Calculated properties

According to PET-OMAD-S (machine-learned potential), cubic perovskite SrTiO<sub>3</sub> (uniaxially strained by -1% along [001]) has a lowest q = 0 optical phonon frequency ν<sub>opt</sub> (minus sign if imaginary) of -83.12 cm⁻¹. At the PET-MAD-S 1.6 (machine-learned potential) level, the scandium yttrium nitride ScYN<sub>2</sub> (space group P4/mmm) shows a lowest q = 0 optical phonon frequency ν<sub>opt</sub> (minus sign if imaginary) of 36.76 cm⁻¹. At the PET-OMAD-S (machine-learned potential) level, Sr<sub>3</sub>Ca<sub>3</sub>Au<sub>2</sub>Hg<sub>2</sub> intermetallic (space group Amm2) shows a lowest q = 0 optical phonon frequency ν<sub>opt</sub> (minus sign if imaginary) of 41.58 cm⁻¹. At the PBEsol+D3(BJ) level, LiBeAs (space group P4/nmm) shows a lowest q = 0 optical phonon frequency ν<sub>opt</sub> (minus sign if imaginary) of 112.8 cm⁻¹. According to r2SCAN+D3(BJ), SiBr<sub>3</sub> (space group C2/m) (shear strain of +3.38% between the [100] and [010] directions) has a lowest q = 0 optical phonon frequency ν<sub>opt</sub> (minus sign if imaginary) of 21.24 cm⁻¹. According to PBE+D4, cubic SbK<sub>3</sub> has a lowest q = 0 optical phonon frequency ν<sub>opt</sub> (minus sign if imaginary) of 60.71 cm⁻¹. According to GFN1-xTB (tight binding), GeSi<sub>3</sub>C<sub>3</sub>Sn (space group P3m1) has a lowest q = 0 optical phonon frequency ν<sub>opt</sub> (minus sign if imaginary) of 47.12 cm⁻¹. According to SevenNet-0+D3(BJ) (machine-learned potential), Na3As (space group Fm-3m) (-1.5% uniaxial strain along [110]) has a lowest q = 0 optical phonon frequency ν<sub>opt</sub> (minus sign if imaginary) of 88.81 cm⁻¹. According to PBEsol, K2AgSbCl6 (space group Fm-3m) (at 2 GPa) has a lowest q = 0 optical phonon frequency ν<sub>opt</sub> (minus sign if imaginary) of -71.68 cm⁻¹. At the PET-MAD-S 1.6 (machine-learned potential) level, B2 CoGa (space group Pm-3m) (+0.8% uniaxial strain along [111]) shows a lowest q = 0 optical phonon frequency ν<sub>opt</sub> (minus sign if imaginary) of 233.3 cm⁻¹. According to SevenNet-l3i5 (machine-learned potential), Ru<sub>2</sub>BSb (space group P2<sub>1</sub>) has a lowest q = 0 optical phonon frequency ν<sub>opt</sub> (minus sign if imaginary) of 76.25 cm⁻¹. At the MACE-MPA-0 (machine-learned potential) level, the hafnium zirconium titanium oxide HfZrTiO<sub>6</sub> (space group P3m1) shows a lowest q = 0 optical phonon frequency ν<sub>opt</sub> (minus sign if imaginary) of -90.34 cm⁻¹.